| compound | space group | theory | E_form [eV/atom] |
|---|---|---|---|
| AuGaSn₂ | R3m, no. 160 | r2SCAN meta-GGA | 0.0 |
| CeFeSb₂ | C2/m, no. 12 | r2SCAN meta-GGA | -0.6 |
| InTa₄Te₈ | F4̄3m, no. 216 | r2SCAN+rVV10 | -0.4 |
| Zn₂Ga₄Al₅ | P1̄, no. 2 | r2SCAN meta-GGA | 0.1 |